Simulation summary

Calculations on 3.0×10²¹ cm⁻³ Sn-doped SiC (polytype 4H, P63mc, C-site dopant fraction 6.25%) (ordered array of neutral impurities on hexagonal (h) sites, 4 nearest-neighbor Si, pure host's r2SCAN lattice, local symmetry 3m, spin-orbit coupling neglected) with HSE06 on r2SCAN geometries (remark: not checked against measurements; another form is close in energy, and other methods may prefer it; the doped cell is a semimetal) yield a computed mean energy of the second-lowest impurity band in the gap (above the valence band edge) of 1.16 eV, a computed bottom of the second-lowest impurity band in the gap (above the valence band edge) of 0.73 eV, a computed top of the second-lowest impurity band in the gap (above the valence band edge) of 1.65 eV, a filling of the second-lowest impurity band in the gap of 100 %, a share on Sn of the second-lowest impurity band in the gap of 36 % and a share on Sn's neighbors of the second-lowest impurity band in the gap of 21 %.